| Compound | System | Theory | Remark | Result |
|---|---|---|---|---|
| amorphous In-Ga-Zn oxide (In:Ga:Zn = 2:3:1) | Zn atom (bonded to 4 O; 3.77 Å from the defect) at an O vacancy (charge 0; the missing O was bonded to 3 In; nearest metals In at 1.8 Å, In at 2.0 Å, In at 2.5 Å, Zn at 3.4 Å and Ga at 3.5 Å) | HSE06 on r²SCAN geometries | such values missed their lab check; a learned potential made the glass | quadrupole coupling C_Q of ⁶⁷Zn 30.2 MHz |
| amorphous In-Zn-O with In:Zn = 5:1 | Zn atom (bonded to 4 O at 1.90 to 2.07 Å), defect-free, melt-quenched sample 3 | r²SCAN with semicore states | such values missed their lab check; a learned potential made the glass; the sign means little, as η is near 1 | quadrupole coupling C_Q of ⁶⁷Zn 18.2 MHz |
| amorphous In-Zn-O with In:Zn = 1:5 | Zn atom (bonded to 4 O at 1.89 to 2.04 Å), defect-free, melt-quenched sample 4 | r²SCAN with semicore states | such values missed their lab check; a learned potential made the glass; the sign means little, as η is near 1 | quadrupole coupling C_Q of ⁶⁷Zn 26.4 MHz |
| amorphous In-Zn-O with In:Zn = 1:3 | Zn atom (neighbours O at 1.92, 1.94 and 2.01 Å; H at 1.70 Å; nearest metal Zn at 2.70 Å; 1.7 Å from the defect) at an O vacancy holding one H (charge +1; as H on metal; the missing O was bonded to 2 In and 2 Zn; nearest metals Zn at 1.9 Å, Zn at 2.2 Å, In at 2.4 Å, In at 2.4 Å and Zn at 3.1 Å) | r2SCAN meta-GGA | such values missed their lab check; a learned potential made the glass | quadrupole coupling C_Q of ⁶⁷Zn -11.2 MHz; field-gradient asymmetry η 0.48 |
| amorphous In-Ga-Zn oxide (In:Ga:Zn = 1:1:4) | Zn atom (bonded to 4 O at 1.92 to 2.06 Å), defect-free, quenched sample 6 | LAK on r²SCAN geometries | such values missed their lab check; a learned potential made the glass | quadrupole coupling C_Q of ⁶⁷Zn 18.3 MHz |
| amorphous Ga-Zn-O with Ga:Zn = 1:1 | Zn atom (bonded to 5 O; 2.75 Å from the defect) at interstitial H (charge -1; as H on metal; nearest metals Zn at 1.7 Å, Ga at 1.8 Å, Zn at 2.6 Å, Ga at 2.7 Å and Zn at 2.7 Å) | LAK on r²SCAN geometries | such values missed their lab check; a learned potential made the glass; usually not the lowest form at this charge; the sign means little, as η is near 1 | quadrupole coupling C_Q of ⁶⁷Zn 13.2 MHz |
| a-In–Ga–Zn–O with cation ratio In:Ga:Zn = 2:1:3 | Zn atom (bonded to 4 O; 3.14 Å from the defect) at an O vacancy holding one H (charge +1; as H on metal; the missing O was bonded to 1 Ga and 3 Zn; nearest metals Zn at 1.8 Å, Zn at 2.0 Å, Zn at 2.3 Å, Ga at 2.9 Å and Zn at 3.4 Å) | HSE06 on r²SCAN geometries | such values missed their lab check; a learned potential made the glass | quadrupole coupling C_Q of ⁶⁷Zn 16.6 MHz |
| amorphous In-Zn-O with In:Zn = 1:2 | Zn atom (bonded to 4 O; 3.30 Å from the defect) at an O vacancy holding one H (charge +1; as H on metal; the missing O was bonded to 3 In and 2 Zn; nearest metals Zn at 1.9 Å, In at 2.1 Å, In at 2.5 Å, In at 2.7 Å and Zn at 2.7 Å) | HSE06 on r²SCAN geometries | such values missed their lab check; a learned potential made the glass | quadrupole coupling C_Q of ⁶⁷Zn -9.1 MHz |
| a-In–Ga–Zn–O with cation ratio In:Ga:Zn = 5:1:3 | Zn atom (bonded to 4 O; 3.83 Å from the defect) at interstitial H (charge +1; as a hydroxyl; nearest metals Ga at 2.5 Å, In at 2.6 Å, In at 2.6 Å, In at 2.9 Å and In at 3.1 Å) | LAK on r²SCAN geometries | such values missed their lab check; a learned potential made the glass | quadrupole coupling C_Q of ⁶⁷Zn 38.4 MHz |
| amorphous Ga-Zn-O with Ga:Zn = 1:2 | Zn atom (bonded to 4 O; 3.96 Å from the defect) at interstitial H (charge -1; as a hydroxyl; nearest metals Ga at 2.5 Å, Zn at 2.6 Å, Zn at 2.7 Å, Zn at 2.8 Å and Ga at 2.8 Å) | LAK on r²SCAN geometries | such values missed their lab check; a learned potential made the glass; metals trap two of the electrons, and in HSE06 such forms are almost never as stable as charge +1 | quadrupole coupling C_Q of ⁶⁷Zn 12.2 MHz |
| amorphous In-Zn-O with In:Zn = 2:1 | Zn atom (bonded to 4 O; to 5 O without the defect; 2.23 Å from the defect) at an O vacancy with one H 4.4 Å away (charge -1; as H on metal; the missing O was bonded to 2 In and 2 Zn; the metals nearest to the vacant site are In at 1.8 Å, In at 2.0 Å, Zn at 2.2 Å, Zn at 3.2 Å and In at 3.5 Å) | r2SCAN meta-GGA | such values missed their lab check; a learned potential made the glass; the structure isn't a minimum in HSE06; it may ionize in a larger cell; metals trap two of the electrons, and in HSE06 such forms are almost never as stable as charge +1 | quadrupole coupling C_Q of ⁶⁷Zn 47.4 MHz; field-gradient asymmetry η 0.27 |
| amorphous Ga-Zn-O with Ga:Zn = 2:1 | Zn atom (neighbours O at 1.89, 1.96, 1.98 and 2.05 Å; nearest metal Ga at 2.98 Å; 2.34 Å from the defect) at interstitial H (charge +1; as a hydroxyl; nearest metals Zn at 2.3 Å, Ga at 2.4 Å, Zn at 2.5 Å, Ga at 2.7 Å and Ga at 3.2 Å) | HSE06 on r²SCAN geometries | such values missed their lab check; a learned potential made the glass; includes a lasting rearrangement of the glass; the sign means little, as η is near 1 | quadrupole coupling C_Q of ⁶⁷Zn -24.4 MHz; field-gradient asymmetry η 0.96 |
| a-InGaZnO4 at a low density of 5.53 g/cm³ | Zn atom (bonded to 3 O; 3.89 Å from the defect) at an O vacancy holding one H (charge -1; as H on metal; the missing O was bonded to 1 Ga and 2 Zn; nearest metals Zn at 1.2 Å, Zn at 1.8 Å, Ga at 1.9 Å, Zn at 3.3 Å and Ga at 3.8 Å) | LAK on r²SCAN geometries | such values missed their lab check; a learned potential made the glass; it may ionize in a larger cell; metals trap two of the electrons, and in HSE06 such forms are almost never as stable as charge +1 | quadrupole coupling C_Q of ⁶⁷Zn 55.0 MHz |
| a-In–Ga–Zn–O with cation ratio In:Ga:Zn = 1:1:2 | Zn atom (bonded to 5 O; 3.57 Å from the defect) at interstitial H (charge -1; as H on metal; nearest metals Zn at 1.8 Å, Zn at 1.8 Å, Zn at 2.5 Å, Zn at 2.7 Å and In at 3.0 Å) | HSE06 on r²SCAN geometries | such values missed their lab check; a learned potential made the glass; usually not the lowest form at this charge | quadrupole coupling C_Q of ⁶⁷Zn -23.4 MHz |
| a-In–Ga–Zn–O with cation ratio In:Ga:Zn = 1:4:1 | Zn atom (bonded to 4 O; 3.93 Å from the defect) at an O vacancy (charge 0; the missing O was bonded to 2 Ga and 1 Zn; nearest metals Ga at 1.5 Å, Ga at 1.6 Å, Zn at 2.2 Å, Zn at 3.6 Å and Zn at 3.6 Å) | HSE06 on r²SCAN geometries | such values missed their lab check; a learned potential made the glass; the sign means little, as η is near 1 | quadrupole coupling C_Q of ⁶⁷Zn -15.4 MHz |
| a-In–Ga–Zn–O with cation ratio In:Ga:Zn = 1:3:6 | Zn atom (bonded to 5 O; 2.66 Å from the defect) at interstitial H (charge +1; as a hydroxyl; nearest metals Zn at 2.3 Å, Ga at 2.5 Å, Ga at 2.6 Å, Zn at 2.7 Å and Ga at 3.1 Å) | HSE06 on r²SCAN geometries | such values missed their lab check; a learned potential made the glass | quadrupole coupling C_Q of ⁶⁷Zn 12.0 MHz |
| amorphous Ga-Zn-O with Ga:Zn = 1:5 | Zn atom (bonded to 4 O; 3.63 Å from the defect) at an O vacancy holding one H (charge -1; as H on metal; the missing O was bonded to 2 Ga and 1 Zn; nearest metals Ga at 1.4 Å, Ga at 1.6 Å, Zn at 1.7 Å, Zn at 3.2 Å and Zn at 3.3 Å) | r2SCAN meta-GGA | such values missed their lab check; a learned potential made the glass; it may ionize in a larger cell; metals trap two of the electrons, and in HSE06 such forms are almost never as stable as charge +1 | quadrupole coupling C_Q of ⁶⁷Zn 23.9 MHz; field-gradient asymmetry η 0.60 |
| a-In–Ga–Zn–O with cation ratio In:Ga:Zn = 5:1:6 | Zn atom (bonded to 3 O; to 4 O without the defect; 1.67 Å from the defect) at an O vacancy with one H 2.7 Å away (charge -1; as H on metal; the missing O was bonded to 1 In, 1 Ga and 1 Zn; the metals nearest to the vacant site are Ga at 1.6 Å, Zn at 1.7 Å, In at 2.3 Å, Zn at 3.2 Å and Zn at 3.7 Å) | LAK on r²SCAN geometries | such values missed their lab check; a learned potential made the glass; it may ionize in a larger cell; metals trap two of the electrons, and in HSE06 such forms are almost never as stable as charge +1 | quadrupole coupling C_Q of ⁶⁷Zn 10.9 MHz |